First-principles data

orthorhombic NbOF3 (Cmcm, orthorhombic) by r2SCAN+rVV10 -> bulk modulus B 72 GPa
rhombohedral Ba2NiTeO6 (R-3m, rhombohedral) by r2SCAN+U -> Ni spin moment magnitude (with SOC) 1.68 μ_B
monoclinic Cs3Ag3Ta2S8 (C2, monoclinic) by r2SCAN+rVV10 -> band-gap shift per unit pressure -115 meV/GPa, computed slope of E_g versus the natural logarithm of volume 1.71 eV, computed rate of change of the minimum vertical gap with the natural logarithm of volume 0.10 eV, bulk modulus −V(∂P/∂V) 14.8 GPa
tetragonal NbIn (I4/mmm, tetragonal) by r2SCAN -> Im ε_inter at ħω = 0.5 eV 22, Im ε_inter at ħω = 0.75 eV 24, Im ε_inter at ħω = 1 eV 29, Im ε_inter at ħω = 1.25 eV 26, Im ε_inter at ħω = 1.5 eV 26, Im ε_inter at ħω = 2 eV 26
CrAl6 (Cmcm) by r2SCAN -> Cr 3d contribution to N(E_F) in states per eV per Cr atom 1.10, Al 3p contribution to N(E_F) in states per eV per Al atom 0.20
orthorhombic Y3CuSn2 (Pnma, orthorhombic) by r2SCAN -> computed electronic band gap 0.0 eV
monoclinic CoVS3 (P2_1/m, monoclinic) by HSE06 -> computed minimum direct band gap 1.45 eV
tetragonal Y2Pt3CuGe4 (P-4m2, tetragonal) by r2SCAN -> free-carrier plasma frequency 5.21 eV, √⟨v_F²⟩ 6.69 ×10⁵ m/s, ρλ 12.8 ×10⁻¹⁶ Ω m², minimum unscreened plasma frequency 4.79 eV, largest principal plasma frequency 5.41 eV, ρλ product along the best axis 11.9 ×10⁻¹⁶ Ω m²
cubic AgSbO3 (Fd-3m, cubic) by r2SCAN -> number of electrons in occupied 2p states per O atom 5.1, VBM-referenced center of mass of the occupied O 2p partial DOS -3.14 eV
monoclinic Ti2Ni4Zn3 (C2/m, monoclinic) by r2SCAN -> Im ε_inter at ħω = 3 eV 22, Im ε_inter at ħω = 5 eV 6.3
triclinic C16H20INO2 (P-1, triclinic) by r2SCAN+rVV10 -> DOS effective mass m_d* of the conduction band 12 mₑ, CB effective density of states at 300 K 1e+21 cm^-3, CB1–CB2 separation 0.10 eV, hole eff. mass 6.3 mₑ, m_h* (DOS) 7.3 mₑ, effective DOS N_v (T = 300 K) 4.9e+20 cm^-3
monoclinic Tl2U3Te6 (C2/m, monoclinic) by r2SCAN+rVV10 -> mean atoms-in-molecules (AIM) charge on Tl 0.50 e, mean atoms-in-molecules (AIM) charge on U 1.70 e, mean atoms-in-molecules (AIM) charge on Te -1.02 e
Bi2MgZrO6 (R3) by r2SCAN -> magnitude of e²qQ/h at the Zr site 27.1 MHz, highest nuclear quadrupole resonance frequency of zirconium 8.14 MHz
trigonal Ac3NpP2N8 (P-3m1, trigonal) by r2SCAN -> bulk modulus B 152 GPa
rhombohedral Cs2Sr(CO3)2 (R-3m, rhombohedral) by r2SCAN -> EFG tensor eigenvalue V_zz for Cs 10.4 ×10²¹ V/m², η of the EFG at Cs 0.00, magnitude of e²qQ/h at the Cs site 0.863 MHz, highest nuclear quadrupole resonance frequency of cesium 0.185 MHz, EFG tensor eigenvalue V_zz for Sr 3.98 ×10²¹ V/m², η of the EFG at Sr 0.00
YAmN2 (R-3m) by r2SCAN -> density of states at the Fermi level with spin-orbit coupling 0.63 per eV per atom
orthorhombic Mn3B4 (Immm, orthorhombic) by r2SCAN -> ⟨V_Bader⟩(Mn) 8.7 Å^3, ⟨V_Bader⟩(B) 7.7 Å^3
Y2GeS (I41/amd) by r2SCAN (remark: metallic, and in good metals electrons carry most of the heat) -> B/G 1.43, v_l 5.52 km/s, transverse wave speed c_T 3.32 km/s, average acoustic velocity 3.68 km/s, Debye temperature 382 K, minimum lattice contribution to the thermal conductivity 0.83 W/(m K)
tetragonal YCoNiSi2 (I-4m2, tetragonal) by r2SCAN (remark: metallic, and in good metals electrons carry most of the heat) -> B/G 1.51, v_l 6.77 km/s, transverse wave speed c_T 4.01 km/s, average acoustic velocity 4.44 km/s, Debye temperature 539 K, minimum lattice contribution to the thermal conductivity 1.4 W/(m K)
rhombohedral Sr2PtAlO6 (R-3m, rhombohedral) by r2SCAN -> ΔH_f -2.3 eV per atom
orthorhombic Mg3Pt2Si2 (Pbcm, orthorhombic) by r2SCAN -> V/N 17 Å3/atom
trigonal SnS (P3m1, trigonal) by r2SCAN+rVV10 -> mean atoms-in-molecules (AIM) charge on Sn 0.95 e, mean atoms-in-molecules (AIM) charge on S -0.95 e
NbNiRu2 (P4/mmm) by r2SCAN -> ⟨V_Bader⟩(Nb) 11.9 Å^3, ⟨V_Bader⟩(Ni) 11.8 Å^3, ⟨V_Bader⟩(Ru) 15.5 Å^3
tetragonal Rh5Ga4Ge (P4/mmm, tetragonal) by r2SCAN -> EFG tensor eigenvalue V_zz for Ge -5.18 ×10²¹ V/m², η of the EFG at Ge 0.00, magnitude of e²qQ/h at the Ge site 24.5 MHz, highest nuclear quadrupole resonance frequency of germanium 4.09 MHz
La3PSe2 (Immm) by r2SCAN+rVV10 -> EFG tensor eigenvalue V_zz for P 1.25 ×10²¹ V/m², η of the EFG at P 0.40, EFG tensor eigenvalue V_zz for Se -1.55 ×10²¹ V/m², η of the EFG at Se 0.01
tetragonal NaAuF4 (I4/mcm, tetragonal) by r2SCAN -> B/G 1.94, v_l 3.33 km/s, transverse wave speed c_T 1.84 km/s, average acoustic velocity 2.05 km/s, Debye temperature 255 K, minimum lattice contribution to the thermal conductivity 0.68 W/(m K)
Y8BiAs3Te4 (R-3m) by r2SCAN+rVV10 -> Y 4d contribution to N(E_F) in states per eV per Y atom 0.62, Bi 6s contribution to N(E_F) in states per eV per Bi atom 0.003, Bi 6p contribution to N(E_F) in states per eV per Bi atom 0.094, As 4s contribution to N(E_F) in states per eV per As atom 0.005, As 4p contribution to N(E_F) in states per eV per As atom 0.054, Te 5s contribution to N(E_F) in states per eV per Te atom 0.003
tetragonal Ta2VRu (P4/mmm, tetragonal) by r2SCAN -> density of states at the Fermi energy 0.48 per eV per atom
hexagonal Dy8CoGa3 (P6_3mc, hexagonal) by r2SCAN -> ⟨V_Bader⟩(Dy) 20.6 Å^3, ⟨V_Bader⟩(Co) 29.1 Å^3, ⟨V_Bader⟩(Ga) 34.1 Å^3
monoclinic ZnBeS2 (Cm, monoclinic) by r2SCAN -> DOS effective mass m_d* of the conduction band 1.8 mₑ, CB effective density of states at 300 K 6e+19 cm^-3, CB1–CB2 separation 0.06 eV, hole eff. mass 0.93 mₑ, m_h* (DOS) 1.2 mₑ, effective DOS N_v (T = 300 K) 3.2e+19 cm^-3
triclinic C2H7GdO8S (P-1, triclinic) by r2SCAN+rVV10 -> hole band mass in a direction inclined at 12° to [100] 13 mₑ, m_h* (14° from c) 32 mₑ
orthorhombic CaAu3In3 (Pmmn, orthorhombic) by r2SCAN -> density of states at the Fermi level with spin-orbit coupling 0.32 per eV per atom